Simulation summary

We ran LAK on r2SCAN geometries on the 24 Ga atoms in low-density non-crystalline InGaZnO₄ (mass density 5.53 g/cm³) (defect-free, quenched sample 6) (remark: such values missed their lab check; a learned potential made the glass) and found that its average absolute nuclear quadrupole coupling constant C_Q of ⁷¹Ga across all sites is 16.4 MHz, its average magnitude of C_Q(⁷¹Ga) for the 21 Ga atoms bonded to 4 O is 16.6 MHz and its average magnitude of C_Q(⁷¹Ga) for the 3 Ga atoms bonded to 5 O is 15.2 MHz.